DFT results

| crystal | space group | case | theory | remark | result |
|---|---|---|---|---|---|
| In2GaAl2As5 | I-4m2 | on the lattice of In2GaAl2P5 | DFT (r2SCAN) | - | average nearest-neighbor distance 2.412 Å; mean distance d_avg of the 4 nearest atoms from the As site 2.443 Å |
| GaAl₅Sb₆ | Pmm2, no. 25 | - | DFT (PBEsol) | without LO-TO splitting | ω_max(Γ) 331 cm^-1 |
| Cs₃La₂ScS₆ | Cm, no. 8 | - | PET-MAD-S 1.6+D3(BJ) (machine-learned potential) | - | polycrystalline transverse sound velocity 2.192 km s⁻¹; Debye temperature from elastic wave velocities 234.8 K |
| Mg₂AgAlTe₄ | I4̄2m, no. 121 | - | DFT (PBEsol) | - | bulk modulus B 42 GPa |